compound & symmetry & functional & volume [Å3/atom] \\
\hline
LaYCu2In6 & Amm2 & BEEF-vdW & 24 \\